DFT results

| Formula | System | Functional | Remark | Result |
|---|---|---|---|---|
| a-SiO₂ (4.1 OH/nm²) | reaction O-Si(NCO)3* + H2O → O-Si(NCO)2(OH)* + HNCO (co-reactant's ligand exchange; following O-H* + Si(NCO)4 → O-Si(NCO)3* + HNCO; the grafted Si is bonded to one O of the surface), 1.45 nm² supercell | r²SCAN+rVV10 | one patch of a glass that a learned potential made | lower limit on νi of the TS imaginary mode 985 cm^-1 |
| NH₂/NH-terminated β-Si₃N₄(0001) (6.0 and 6.0 nm⁻², respectively) | reaction N-AlEt2* + NH3 + NH3 → N-AlEt(NH2)* + C2H6 + NH3 (co-reactant's ligand exchange; following N-H* + AlEt3 → N-AlEt2* + C2H6; the grafted Al is bonded to one N and two NH2 of the surface), 1.50 nm² supercell | r²SCAN+rVV10 | - | lower limit on νi of the TS imaginary mode 1057 cm^-1 |
| adsorbate-free InP(110) | etch step *In + *PH2 + HF(g) → *In-F + PH3(g) (HF turning PH2 into PH3; once the site has reacted with 2 HF), 1.47 nm² surface cell | r²SCAN+rVV10 | the saddle covers only a later part of the step; so low a frequency is only rough | lower limit on the imaginary-mode frequency νi at the saddle point 97 cm^-1 |
| otherwise saturated H/Si(110) surface | reaction GeCl3* + H* → GeCl2* + HCl(g) (elimination from an adsorbed fragment; the group's Cl leaves with the other site's H) at two bonded surface atoms (Si-GeCl3 and Si-H), 1.25 nm² supercell | r²SCAN+rVV10 | the saddle may be that of another motion; so low a frequency is only rough | lower limit on νi of the TS imaginary mode 25 cm^-1 |
| hydroxylated MgO (111) at a bridging-OH coverage of 13.1 per square nanometre | etch step *Mg + *OH + HF(g) → *Mg-F + H2O(g) (HF turning OH into H2O), 0.91 nm² surface cell | r²SCAN+rVV10 | the saddle may be that of another motion; so low a frequency is only rough | lower limit on the imaginary-mode frequency νi at the saddle point 58 cm^-1 |